r²SCAN+rVV10 run on AlGe8Sb (space group R3m), (10-14) surface finished: surface energy γ = 1.08 J/m²